wurtzite aluminium nitride (space group P6_3mc, #186), Ca_{Al}–v_{N} complex, charge -1, spin 1/2, about C1 symmetry, nucleus: Al with 3 N at 1.88 to 1.92 Å, with the most spin by PBEsol on HSE06 geometries → quadrupole coupling eQVzz/h of ²⁷Al 4.62 MHz, net spin on the atom (in its Voronoi cell) 0.239 electrons